compound, space group, theory, remark, electronic density of states near the Fermi level (within about 0.4 eV) [states/eV per atom]
Zr2TiMo3N6, P312, r2SCAN+D3(BJ)-ATM, doubtful: the cell's symmetry or starting geometry may have kept it from a lower structure, 0.335
CoNi3Cu2Al6, #38, r2SCAN meta-GGA, -, 0.374